Task: estimate the r²SCAN+U result for orthorhombic LiNiMnO4 in Imma.
Answer: hull distance 10 meV/atom and D_calc 4.57 g/cm^3

Task: estimate the r2SCAN result for monoclinic Mg3PdGa3 in C2/m.
Answer: mean Bader basin volume V_Bader of Mg 6.7 Å3, mean Bader basin volume V_Bader of Pd 27.0 Å3 and mean Bader basin volume V_Bader of Ga 26.1 Å3

Task: estimate the r2SCAN result for Ta3Ru2Pt in Cmmm.
Answer: reflection dip wavelength λ_dip 670 nm and reflectance at the dip 52 %

Task: estimate the r2SCAN result for orthorhombic Mg5Ag6Au in Immm.
Answer: occupation n_4d per Ag atom 9.9, Ag 4d-band center vs. EF (occupied states) -5.33 eV, occupation n_5d per Au atom 9.8 and Au 5d-band center vs. EF (occupied states) -4.48 eV

Q: What does r2SCAN give for tetragonal BaAg6Ge2 in P4/mmm?
A: The unscreened Drude plasma energy is 5.04 eV, the lowest of the three principal unscreened plasma energies is 4.90 eV, the localised surface plasmon Q factor (−ε1/ε2) for 633 nm light is 0.23, the fraction of incident sunlight absorbed by an opaque specimen is 37 %, the daylight transmission at 10 nm thickness is 28 % and the spectral width of the indefinite-permittivity range is 0.00 eV.

Task: estimate the r2SCAN result for orthorhombic La3RhPd2In2Sn in Amm2.
Answer: Vzz at the In nucleus -6.63 ×10²¹ V/m², ηQ(In) 0.22, In quadrupolar coupling magnitude 124 MHz, highest nuclear quadrupole resonance frequency of indium 20.5 MHz, Vzz at the Sn nucleus -10.5 ×10²¹ V/m² and ηQ(Sn) 0.82

Task: estimate the r2SCAN result for tetragonal Am4S7 in P-42m.
Answer: maximum ρλ over the transport axes 63.2 ×10⁻¹⁶ Ω m² and degree of spin polarization of the current -51 %

Q: What does r2SCAN give for Y6SiAs2Se3 in C2/m?
A: The C46 is -8.2 GPa.

Q: What does r2SCAN give for tetragonal Ag4ZnF6 in P4/mnc?
A: The basal-plane hole effective mass is 5.0 m₀ and the hole effective mass along the c axis is 12 m₀.

Q: What does r2SCAN give for RhPt3Ga in Cmcm?
A: The volume is 14.7 A^3/atom.

Q: What does r2SCAN give for monoclinic Gd3Cu2Ge4 in C2/m?
A: The closest Cu–Ge contact distance is 2.32 Å, the closest Gd–Cu contact distance is 3.05 Å and the closest Gd–Ge contact distance is 3.08 Å.

Q: What does r2SCAN give for monoclinic AgGa5Al4 in C2/m?
A: The C46 is 4.3 GPa.